First-principles data

r²SCAN gives the point defect Vac_Si in Si (in its lowest form at each charge) (remark: one charge would lose its carrier to a band) a transition level above valence band (+2/+1) of -0.09 eV, a pressure coefficient of the transition level's height above the valence band (+2/+1) of -23 meV/GPa and a pressure coefficient of the transition level's depth below the conduction band (+2/+1) of 6 meV/GPa. HSE06 gives the (Vac_O–Vac_Ga) defect complex in monoclinic Ga2O3 (in its lowest form at each charge) (remark: not checked against measurements) a transition level above valence band (0/-1) of 1.88 eV, a pressure coefficient of the transition level's height above the valence band (0/-1) of 17 meV/GPa and a pressure coefficient of the transition level's depth below the conduction band (0/-1) of 29 meV/GPa.